| formula | symmetry | functional | remark | mixing energy relative to YSc₃GaN₅ and YSc₃AlN₅ in the Imm2 structure [meV per atom] |
|---|---|---|---|---|
| Y₂Sc₆AlGaN₁₀ | C2, monoclinic | r2SCAN | doubtful: the cell and its end members may not have kept one structure | -2.540 |